the gas-phase reaction Al(OEt)3 → AlH(OEt)2 + MeCHO by transition-state theory on ωB97M-V//PBE0-D3(BJ) (remark: not checked against measurements; the saddle lies below the separated products) -> log10(k∞/s⁻¹) at 200 °C -4.9, log10(k∞/s⁻¹) at 300 °C -1.6, log10(k∞/s⁻¹) at 400 °C 0.7